Computed values

ZnNi9O10 in P-1; r2SCAN+U (remark: without LO-TO splitting); ω_max(Γ) 547 1/cm
lanthanum strontium aluminate (SrLaAlO4) in I4mm; DFT (r2SCAN); F_vib including zero-point energy at 50 K 62 meV per atom; F_vib including zero-point energy at 100 K 60 meV per atom; F_vib including zero-point energy at 200 K 51 meV per atom; F_vib including zero-point energy at 298 K 34 meV per atom; F_vib including zero-point energy at 600 K -55 meV per atom; F_vib including zero-point energy at 1000 K -228 meV per atom
cubic Zn2Ti3O8; DFT (r2SCAN); electronic contribution to the dielectric constant 4.94; lattice contribution to the permittivity ε_latt 17.9; refractive index n 2.22; birefringence 0.000; electronic zero-frequency reflectivity R(0) 0.144; high-frequency polarizability α∞ 19.9 Å³ per formula unit
GdBiO4 in C2/c; DFT (r2SCAN); √⟨u²⟩ per Cartesian component for Gd at 0 K 0.031 Å; √⟨u²⟩ per Cartesian component for Bi at 0 K 0.028 Å; √⟨u²⟩ per Cartesian component for O at 0 K 0.057 Å
RbLaF4 in Pnma, at 300 K; DFT (r2SCAN); 50% quantile of the κL-weighted phonon frequency distribution 43 1/cm; 90% quantile of the κL-weighted phonon frequency distribution 128 1/cm
SrCaAgBi in F-43m, electrons in the conduction band; r2SCAN+SOC (remark: The undoped crystal's own electrons and holes change the coefficient by 10 μV/K or more up to 10¹⁹ per cm³ at 300 K, up to 10²⁰ at 600 K and up to 10²⁰ at 900 K, and the second set's often at heavier doping and lower temperature too. Those values hang on the gap, and on giving electrons and holes the same relaxation time. r2SCAN usually makes a gap too narrow. HSE06 gives these bands a gap of 0.05 eV); Seebeck coefficient at 600 K and a carrier concentration of 1e+18 cm⁻³ -51 μV/K; Seebeck coefficient at 600 K and a carrier concentration of 1e+19 cm⁻³ -70 μV/K; Seebeck coefficient at 600 K and a carrier concentration of 1e+20 cm⁻³ -176 μV/K; Seebeck coefficient at 600 K and a carrier concentration of 1e+21 cm⁻³ -106 μV/K
CaMnP2O7 in P-1; r2SCAN+U; √⟨u²⟩ per Cartesian component for Ca at 298 K 0.098 Å; √⟨u²⟩ per Cartesian component for Mn at 298 K 0.086 Å; √⟨u²⟩ per Cartesian component for P at 298 K 0.073 Å; √⟨u²⟩ per Cartesian component for O at 298 K 0.096 Å
brownmillerite dicalcium ferrite; r2SCAN+U; mean on-site interatomic force constant (IFC) for Ca 126 N/m; mean on-site interatomic force constant (IFC) for Fe 297 N/m; mean on-site interatomic force constant (IFC) for O 177 N/m